4H-silicon carbide, oxygen-vacancy pair (O(C)–Vac(Si)), 4H polytype, charge -1, spin 1/2, on the hexagonal site of C and the quasi-cubic site of Si, about C1 symmetry, nucleus: C with 4 Si at 1.88 to 1.90 Å, 2.92 Å from the atom with the most spin by HSE06 -> smallest-magnitude principal value of the ¹³C hyperfine tensor 16.2 MHz, ¹³C hyperfine principal value A_2 (intermediate in magnitude) 16.3 MHz, ¹³C hyperfine principal value A_zz (largest in magnitude) 28.2 MHz, part of the ¹³C hyperfine constant a_iso due to core-electron spin polarization -3.77 MHz
gaseous CaCl2, name: calcium dichloride by ωB97X-D3(BJ) -> energy of zero-point vibrations 0.049 eV
germanium [Fd3̄m, no. 227], Cu_i at the (111) ESF, charge state +1 by PBEsol on rescaled r2SCAN geometries (VASP) (remark: not checked against measurements) -> E_seg at the lowest-energy site in or beside the fault (negative means bound) -0.070 eV
amorphous InGaZnO_x (In/Ga/Zn molar ratio 2/1/3), In atom (bonded to 5 O; 2.61 Å from the defect) at an O vacancy holding one H (charge +1; as H on metal; the missing O was bonded to 1 In, 2 Ga and 1 Zn; nearest metals Ga at 1.8 Å, Zn at 2.0 Å, Ga at 2.3 Å, In at 2.6 Å and In at 3.3 Å) by r2SCAN (remark: such values missed their lab check, which had only other elements; a learned potential made the glass) -> C_Q(¹¹⁵In) 255 MHz, quadrupole asymmetry parameter η 0.72
ruthenium aluminide [Pm3̄m, no. 221], ruthenium-on-aluminum antisite (Ru(Al)) by r2SCAN -> Ω_rel (supercell size: 108 sites) 2.4 Å3, Bader charge of the Ru antisite atom 0.07 e, magnetic moment of the ruthenium antisite defect atom 1.42 Bohr magnetons
amorphous Ga-Zn-O with Ga:Zn = 1:5, O atom (bonded to 3 Zn; 3.86 Å from the defect) at interstitial H (charge +1; as a hydroxyl; nearest metals Zn at 2.6 Å, Zn at 2.7 Å, Zn at 2.8 Å, Zn at 3.0 Å and Zn at 3.0 Å) by LAK on r2SCAN geometries (remark: such values missed their lab check; a learned potential made the glass; includes a lasting rearrangement of the glass) -> ¹⁷O C_Q 4.55 MHz
Ta segregated at the Σ9 (114)[11̄0] symmetric tilt grain boundary in bcc Mo, replacing molybdenum 2.1 Å from the grain-boundary plane, one solute atom for every 0.84 nm² by r2SCAN (remark: this method missed its lab check) -> segregation energy relative to a substitutional site in bulk Mo (negative = favorable segregation) 0.12 eV
IGZO [P2/m, no. 10], tungsten-vacancy pair (W(In)–Vac(Ga)), Ga and Zn ordered in rows, charge +2, spin 1, on the In site with 6 O at a mean 2.19 Å, about C1 symmetry, nucleus: Ga with 5 O at 1.86 to 2.17 Å, 4.01 Å from the atom with the most spin by r2SCAN on HSE06 geometries (remark: the isotropic part lacks core polarization; in a test radical the isotropic part was over 25% off the all-electron value) -> A_iso(⁶⁹Ga) -45.2 MHz, Ga-69 dipolar hyperfine constant A_dip (A∥ = A_iso + 2A_dip) -0.55 MHz
amorphous Si₃N₄, surface groups: 4.3 NH₂/nm² + 4.3 NH/nm², reaction N-H* + HfCl4 → N-HfCl3* + HCl at a full inhibitor layer of dichlorodimethylsilane (bound by SiMe2Cl2 + H* → SiC2H6Cl* + HCl; 2.6 per nm²), at a gas pressure of 10 Pa, in a 1.16 nm² simulation cell by transition-state theory on r2SCAN+rVV10 (remark: not checked against measurements; its edge-sharing tetrahedra may be unusually reactive; one patch of a glass that a learned potential made; the slab has a lower form; with estimated vibrations) -> lg(r_net / s⁻¹) per site, competing pathways excluded, T = 150 °C -10.2, lg(r_net / s⁻¹) per site, competing pathways excluded, T = 250 °C -8.7, lg(r_net / s⁻¹) per site, competing pathways excluded, T = 350 °C -7.7
gaseous WF3(OH), name: trifluoro(hydroxo)tungsten by binary-encounter-Bethe (BEB) theory on Hartree-Fock orbitals with an ωB97M-V threshold (remark: not checked against measurements; Hartree-Fock's electronic state may differ from DFT's) -> total electron-impact ionization cross section at the peak 8.45 Å², electron energy at the ionization cross section maximum 108 eV
gaseous NiF(acac)⁺, doublet, cation of: (acetylacetonato)fluoronickel by ωB97X-D3(BJ) (remark: a ground state's spin is unsure) -> Ni–F interatomic distance 1.725 Å, distance between the central Ni atom and a coordinating O atom 1.951 Å, minimum bond angle θ(F–Ni–O) 125 deg, max. bond angle F-Ni-O 126 deg, ∠O–Ni–O 92 deg
gas-phase reaction CH3C(O)OH + SiF(OSiH3)3 → HF + Si(OSiH3)3(OC(O)(CH3)), second reactant: a molecular model of a fluoride; surface modeled: silica by transition-state theory with Eckart tunneling on PBE0-D3(BJ)//ωB97X-D3(BJ) (remark: not checked against measurements) -> common logarithm of the high-pressure limiting rate coefficient in cm³ molecule⁻¹ s⁻¹ at 100 °C -23.1, common logarithm of the high-pressure limiting rate coefficient in cm³ molecule⁻¹ s⁻¹ at 200 °C -21.6, common logarithm of the high-pressure limiting rate coefficient in cm³ molecule⁻¹ s⁻¹ at 300 °C -20.6, common logarithm of the high-pressure limiting rate coefficient in cm³ molecule⁻¹ s⁻¹ at 400 °C -19.8
polar orthorhombic (Pca21) HfO2 with Ti on 18.8% of the cation sites, stress-free, one quasi-random Hf26Ti6O64 cell by HSE06 -> average clamped static dielectric constant 28.8, clamped static relative permittivity along a (long axis) 22.0, static relative permittivity ε_r along the b axis at constant strain 30.8, static dielectric constant along the polar c axis at fixed strain 33.6
lone Sc atom on free-standing graphene with a V3 trivacancy by rev-vdW-DF2 on r2SCAN+rVV10 geometries (remark: the same calculation in r2SCAN+rVV10 missed its lab check) -> depth of the deepest binding site below the free-atom energy (positive if bound) 6.97 eV, transition-state energy for penetration relative to the free atom -6.85 eV, lowest-energy-site energy with respect to an adatom on the pristine monolayer -5.42 eV, saddle-point energy for permeation through the sheet, relative to an adatom on the pristine sheet -5.31 eV
gas-phase dipolar dissociation e⁻ + [CuF]2 → CuF⁺ + CuF⁻ + e⁻ by r2SCAN-D4//ωB97X-D3(BJ) (remark: not checked against measurements; the double hybrid and the other functionals disagree) -> thermodynamic threshold energy at 0 K 10.97 eV
SiH₂I₂/Mo₃Si(110) (Si-terminated) by RPBE//rev-vdW-DF2 (remark: the same calculation in rev-vdW-DF2 missed its lab check; some starts fell apart, so it may be short-lived) -> energy of adsorption (negative = exothermic) -0.91 eV, reaction energy to form it from the gases HI, SiH₄ and H₂ -2.13 eV